formula, space group, case, theory, remark, result
amorphous SiO₂ with a surface OH density of 4.1 nm⁻², -, "Cl atom (in Cl2Mo; bonded to Mo; Cl-Mo 2.27 Å) of the adsorbed product of the step O-H* + (O)2MoCl3* → (O)3MoCl2* + HCl (earlier: MoCl5 binds at O-H and loses Cl as HCl, then the grafted group loses Cl as HCl to another O-H), θ = 0.69 nm⁻²", HSE06 ΔSCF on r2SCAN+rVV10 geometries, "not checked against measurements; one small patch, and a learned potential made the glass; the surface is metastable, as it has a lower form; the product may have lower forms", "EB(Cl 2p3/2) − EB(Cl 2p3/2, Cl bonded to H in HCl gas) -2.51 eV"
wurtzite GaN with In on 8.33% of the cation sites, -, "(0001) film at +1% biaxial strain, one quasi-random Ga44In4N48 cell, lowest unconstrained path found for polarization reversal in 48 formula units", r2SCAN+rVV10, not checked against measurements, energy barrier for polarization reversal 112.8 meV per formula unit
GaN (gallium nitride), -, "Be_Ga–V_N center, charge +1, spin 1/2, about C3v symmetry, nucleus: N with 4 Ga at 1.90 to 1.98 Å, 1.9 Å from the atom with the most spin, mean of 6 alike", r2SCAN on HSE06 geometries, this charge is never the stable one; in a test radical the isotropic part was over 25% off the all-electron value, ¹⁴N isotropic hyperfine coupling constant 5.12 MHz; nitrogen-14 anisotropic hyperfine parameter (A∥ − a)/2 1.39 MHz
reaction Rh(hfac)(CO)2* → Rh(CO)2* + hfac* on Rh(111) precovered with 7.6 O per nm², -, "1.57 nm² cell, hfac: hexafluoroacetylacetonate", rev-vdW-DF2, "this method missed its lab check on clean surfaces' barriers; the layer rearranges into a higher form than its reference, and a lower one may exist; the layer has a lower arrangement that the search missed; the barrier may be too high, as the path starts above the reactants' lowest state; the search may have missed a lower arrangement of the layer", activation energy from the adsorbed reactant 2.57 eV
amorphous In-Ga-O with In:Ga = 1:5, -, "O atom (bonded to 1 In and 2 Ga at 1.83 to 2.12 Å) (the higher in coupling of 2 such), quenched, defect-free, sample ID 7", LAK on r2SCAN geometries, such values missed their lab check; a learned potential made the glass, ¹⁷O quadrupole coupling constant (C_Q) 4.99 MHz
the reaction Hf(NH2)I3* → Hf(NH)I3* + H* on Hf/N-terminated HfN(100), -, -, harmonic transition-state theory on rev-vdW-DF2, this method missed its lab check on barriers, "log₁₀ of the forward rate constant kf (s⁻¹) at 200 °C 0.5; log₁₀ of the forward rate constant kf (s⁻¹) at 300 °C 2.7; log₁₀ of the forward rate constant kf (s⁻¹) at 400 °C 4.3; log10 kb (s⁻¹ per site, unit coverages) at 300 °C -1.5"
first saddle point on the reaction path for Si–O bond rupture by H₃PO₄ in water-solvated Si(OSiH₃)F₂-OSiH₃ (cluster model for SiO₂), -, "no further explicit waters, etchant at 1 mol/L, associative path; at this point: Si-O forms", B3LYP-D4/C-PCM, -, "Si–O_LG distance (LG: leaving group) 1.640 angstrom; modulus of the imaginary frequency ωi 114 cm^-1; r(Si–O, forming) 2.236 angstrom; ∠(forming bond, bond to LG) 85 deg"
clean hexagonal La₂O₃(0001) slab, -, "ordered monolayer of the phosphonic acid C8H19O3P (R-PO(OH)2 → RPO3H* + H*, R = octyl, H* on a surface anion), coverage 2.99 molecules nm⁻², 2 per surface cell", optB88-vdW on rev-vdW-DF2 geometries, "not checked against measurements; protons moved, so the layer isn't quite the equation's product; includes a rearrangement of the surface", energy of reaction per attached molecule starting from the unfunctionalised substrate and the gas (negative if downhill) -4.51 eV
diamond cubic Si, Fd-3m, "Au on Si's site next to interstitial vanadium (V, which isn't a vacancy), charge +2, spin 1, about C2v symmetry, nucleus: Si with 4 Si at 2.35 to 2.41 Å and 1 V at 2.75 Å, 2.75 Å from the atom with the most spin", r2SCAN on HSE06 geometries, -, local spin population from Voronoi analysis 0.074 electrons
amorphous In-Ga-Zn-O (In:Ga:Zn = 2:1:3), -, "O atom (bonded to 1 In, 1 Ga and 2 Zn; 3.59 Å from the defect) at interstitial H (charge -1; as H on metal; nearest metals In at 1.8 Å, Ga at 1.9 Å, Zn at 2.5 Å, Zn at 3.2 Å and In at 3.3 Å)", DFT-r2SCAN, such values missed their lab check; a learned potential made the glass; usually not the lowest form at this charge; includes a lasting rearrangement of the glass, ¹⁷O quadrupole coupling constant (C_Q) 3.40 MHz; electric-field-gradient (EFG) asymmetry η 0.67
wurtzite ZnO, P63mc, "Na on Zn's site next to S on O's site, in its lowest form at each charge", DFT-HSE06, not checked against measurements, "lowest principal value of the force dipole tensor at defect charge q = +1, Fermi level at the top of the valence band (positive when it dilates the crystal) 11.3 eV; second-largest principal value of the elastic dipole tensor Pij at q = +1 with the Fermi level at the valence band edge (positive sign for expansion) 18.5 eV; largest eigenvalue of the defect force-dipole tensor at charge +1, with the Fermi level at the valence band edge (positive when the defect expands the lattice) 21.3 eV"
wurtzite AlN(0001) film sandwiched between two Cr(001) electrodes under short-circuit boundary conditions, -, "single-domain slab with 8 cation planes, bcc chromium strained to fit it, atomically abrupt interfaces", r2SCAN+rVV10, not checked against measurements, zero-field surface-normal polarization of the local structure at mid-thickness (layered hexagonal P6₃/mmc phase taken as P = 0) 135.2 μC cm⁻²; εzz at the film center (relative to bulk at the same in-plane lattice) -0.1 %; mean out-of-plane polar cation–anion displacement δz in the bulk crystal 0.59 angstrom
ZrB₂ (zirconium diboride), P6/mmm, Ti_Zr defect, DFT-r2SCAN, -, QTAIM atomic charge q(Ti) 1.51 e; Ti magnetic moment 0 Bohr magnetons; defect relaxation volume -4.6 Å^3; d_min(Ti-B) 2.51 angstrom; d_min(Ti-Zr) 3.16 angstrom
β-Ga2O3, C2/m, "Mn on Ga's site, octahedral Ga site, charge +1, 3 unpaired electrons, no free-carrier scattering, 1e20 defects/cm³, averaged over directions", PBEsol (partly with r2SCAN force constants) + T-matrix and Boltzmann transport, the same calculation in r2SCAN missed its lab check on dopants that give free carriers; the defect's scattering is probably a little low; leaves out scattering by the defect's spin or reorientation, "lattice thermal conductivity (T = 300 K, boundary mean free path Λb = 20 nm) 5.53 W/mK; lattice thermal conductivity (T = 300 K, boundary mean free path Λb = 100 nm) 8.96 W/mK; lattice thermal conductivity (T = 300 K, boundary mean free path Λb = 1000 nm) 13.5 W/mK"
4H-silicon carbide, P6₃mc, "C_Si–Ti_Si center, 4H polytype, charge 0, on the Si site with 4 C at 1.88 to 1.89 Å, atom: C with 4 C at 1.63 to 1.69 Å, part of the defect", PBEsol ΔSCF on r2SCAN geometries, such values missed their lab check, ΔEB(C 1s) relative to the perfect-crystal C site average 3.22 eV
Ge-N bond-breaking reaction in wet etching of an oxidized germanium nitride surface (modeled as the cluster GeF₃-NH₂) by aqueous HCl, -, "associative reaction path, 1 M etchant as a preformed complex, 3 added explicit waters", PBE0-D3(BJ)/SMD//B3LYP-D4, this method missed its lab check, "Gibbs free energy of association of the separated reactants into the reactant complex at 25 °C 23.8 kJ/mol; relative Gibbs energy of intermediate 1 (adduct, 25 °C, separated reactants = 0) -19.2 kJ/mol; Gibbs free energy of the second intermediate (adduct) relative to the separated reactants at 25 °C -42.6 kJ/mol; TS3 free energy referenced to the free reactants (Ge-O bond making, 25 °C) -34.7 kJ/mol; G_rel of the 3rd intermediate (adduct, T = 25 °C, zero at isolated reactants) -79.8 kJ/mol; fourth-TS Gibbs energy measured from the separated reactants, Ge-N breaks and 3 H transfers, 25 °C 4.3 kJ/mol"
"aqueous cleavage of the Si-Ge bond of SiH-Ge at a corner of a ten-atom cage cut from silicon and capped with H, as on a (111) face, with Si elsewhere (a cluster model of SiGe) by F⁻", -, "3 extra explicit H2O, [etchant] = 1 M, associative pathway", LC-ωPBE-D3(BJ)/SMD//B3LYP-D4, this method missed its lab check; ωB97M-V's barriers for Ge and SiGe are far above those from measured etch rates, maximum Gibbs energy rise from the reactants or any minimum to a later transition state at 25 °C 114.2 kJ/mol; base-10 logarithm of the per-bond Eyring rate in s⁻¹ at 25 °C and an etchant concentration of 1 mol L⁻¹ -7.2
joint attack of aqueous H₃PO₄ and H₃O⁺ on cluster-modeled low-k organosilicate (Si(OSiH₃)(CH₃)₂-OSiH₃) with Si-O bond rupture, -, "associative reaction path, 1 M etchant as a preformed complex, 3 added explicit waters", B3LYP-D4/C-PCM, this method missed its lab check, free energy rise between the two structures that determine the ωB97M-V barrier (25 °C) 88.2 kJ/mol
hydroxylated (001) face of anatase-phase TiO₂ bearing 4.7 terminal OH groups per square nanometer, -, "F atom (in F3Ti; bonded to Ti; one of 3 alike) of the adsorbed product of the step O-H* + TiF4 → O-TiF3* + HF, θ = 0.78 nm⁻²", r2SCAN+rVV10, the real surface's full reconstruction is left out; the product may have lower forms, d(F–Ti) 1.76 angstrom; vertical distance above the highest heavy atom of the adsorbate-free surface 2.1 angstrom
amorphous In-Zn-O with In:Zn = 1:1, -, O atom (of those within 4 Å) whose 1s level changes most at an O vacancy (charge +2), HSE06 ΔSCF on r2SCAN geometries, not checked against measurements; a learned potential made the glass; some sites aren't minima in HSE06; some sites include a lasting rearrangement of the glass, 1σ of the O 1s CLS (N = 32 sites) 0.41 eV
AlN (aluminum nitride), -, "S_N–V_N center, charge -1, spin 1/2, about C1 symmetry, nucleus: Al with 3 N at 1.94 to 1.97 Å, with the most spin", r2SCAN on HSE06 geometries, -, ²⁷Al CQ -5.28 MHz; local spin population from Voronoi analysis 0.194 electrons
surface decomposition of CH₃CH₂CH₃* to CH₃CHCH₃* + H* on the Al termination of Ni₂Al₃(101̄1), -, -, rev-vdW-DF2, this method missed its lab check, "activation energy from the adsorbed reactant 1.03 eV; Ea,app (from the gas-phase reactant) 0.72 eV"
chd adsorbed on Si/Ti-terminated Ti5Si3(0001), -, "chd: 1,3-cyclohexadiene", detailed balance with unit sticking on RPBE//rev-vdW-DF2, the same calculation in rev-vdW-DF2 missed its lab check on binding energies; the program warned about an electronic state, log10(k_des/s⁻¹) at 200 °C 9.3; log10(k_des/s⁻¹) at 300 °C 10.9; log10(k_des/s⁻¹) at 400 °C 12.0
InAl₃P₄, P4̄3m, "Ca_In defect, alloy with an ordered atomic arrangement", DD-RSH-CAM, not converged with the cell's size; a lower state may be missing; this method missed its lab check on levels, "ZPL (e⁻ capture at q = 0) 2.03 eV; dFC (electron capture, initial charge state 0) 0.28 eV; mean phonon energy of the q → q − 1 electron-capture transition with q = 0 34 meV; lower bound on the Huang–Rhys factor S for electron capture in charge state 0 8.2; classical barrier height Eb for radiationless electron capture at defect charge 0 2.80 eV; emission peak energy for radiative electron capture in charge state 0 1.76 eV"
"bare, unpassivated (1̄11) surface of the monoclinic polymorph of ZrO₂", -, "Cl atom (in Cl3Si; bonded to Si, and to Zr of the surface; Cl-Si 2.13 Å, Cl-surface Zr 3.11 Å) of the adsorbed product of the step SiCl3* → SiCl2* + Cl* (earlier: Si2Cl6 dissociates at its bond to SiCl3; SiCl3 = trichlorosilyl), θ = 0.75 nm⁻²", r2SCAN ΔSCF on r2SCAN+rVV10 geometries, "its lab check passed, but had no case like this; the product may have lower forms", BE(Cl 2p3/2) relative to E_vac of the surface prior to adsorption (single-line experimental calibration) 203.77 eV
an intermediate of the gas-phase ligand exchange RuCl4 + AlI3 → RuCl3I + AlClI2, -, "singlet, with both the old and the new bonds", r2SCAN-D4//ωB97X-D3(BJ), not checked against measurements; a ground state's spin is unsure; spin-contaminated, 298 K enthalpy referenced to the isolated reactants -94.9 kJ/mol
reaction MoHCp(CO)3* → MoHCp(CO)2* + CO* on Mo(110) precovered with 9.1 NH per nm², -, surface cell area 1.75 nm², harmonic transition-state theory on optB88-vdW//rev-vdW-DF2, "the same calculation in rev-vdW-DF2 missed its lab check on clean surfaces' barriers; the layer has a lower arrangement that the search missed; may be too fast, as any rise to the separated fragments isn't counted", "common logarithm of the reaction probability per surface collision from the gas phase at 300 °C, layer blocking not included 0.0"
amorphous In-Ga-O with In:Ga = 1:2, -, "O atom (neighbours Ga at 1.88 Å (which has 5 O), In at 2.16 Å (5 O), In at 2.20 Å (5 O), Ga at 2.20 Å (5 O); 1.39 Å from the defect) at an O vacancy (charge 0; the missing O was bonded to 2 In and 2 Ga; nearest metals In at 1.8 Å, Ga at 2.1 Å, Ga at 2.1 Å, In at 2.6 Å and Ga at 3.3 Å)", DFT-r2SCAN, "such values missed their lab check; a learned potential made the glass; the sign means little, as η is near 1", ¹⁷O quadrupole coupling constant (C_Q) -1.71 MHz; electric-field-gradient (EFG) asymmetry η 0.94
GaP (F-43m) with Se on 1.56% of the P sites (3.9×10²⁰ cm⁻³), -, "periodic array of neutral dopants, at the undoped r2SCAN lattice, no spin-orbit coupling", TASK on r2SCAN geometries, not checked against measurements, "ratio of doped to pristine band group velocity at the Fermi level, with supercell folding corrected for 1; unfolded spectral weight at the Fermi level 88 %; relative Se weight in the band's Fermi-surface states 2.3 %; replaced-atom character of the undoped band at the Fermi surface 0.6 %"
"hydroxylated α-Al2O3(0001), with 15.3 bridging OH per nm²", -, "C atom (in C6H14AlO2; bonded to H, O and 2 C; one of 2 alike) of the adsorbed product of the step O-H* + Al(OiPr)3 → O-Al(OiPr)2* + iPrOH, coverage 0.73 per nm²", r2SCAN on r2SCAN+rVV10 geometries, the product may have lower forms, ground-state Bader charge of C 0.60 e; atoms-in-molecules (AIM) charge on C with the core vacancy present and its charge counted -0.53 e; extra electrons in the adsorbate's Bader volumes with the core hole relative to the ground state (overestimate of charge transfer) 0.10; highest minus lowest initial-state C 1s core-level shift (CLS) among like atoms 0.27 eV
gaseous W(vtms)(CO)4, -, name: tetracarbonyl(vinyltrimethylsilane)tungsten, ωB97M-V//ωB97X-D3(BJ), -, C 2p character of the added electron's orbital after structural rearrangement of the anion 50 %; W 5d character of the added electron's orbital after structural rearrangement of the anion 22 %; O 2p character of the added electron's orbital after structural rearrangement of the anion 14 %; fraction of the rearranged anion's excess-electron orbital lying outside the occupied free-atom shells 6 %; RMS orbital radius r_rms of the additional electron in the rearranged negative ion 2.3 angstrom
amorphous Ga-Zn-O with Ga:Zn = 5:1, -, "H atom (neighbours Ga at 1.55 Å (which has 3 O), Zn at 2.23 Å (4 O); nearest O at 2.40 and 2.64 Å) at an O vacancy holding one H (charge -1; as H on metal; the missing O was bonded to 3 Ga and 1 Zn; nearest metals Ga at 1.6 Å, Ga at 1.7 Å, Ga at 2.3 Å, Zn at 2.6 Å and Ga at 3.4 Å)", LAK on r2SCAN geometries, "such values missed their lab check, which had only other elements; a learned potential made the glass; metals trap two of the electrons", ²H NMR quadrupolar coupling parameter C_Q 0.089 MHz; electric-field-gradient (EFG) asymmetry η 0.06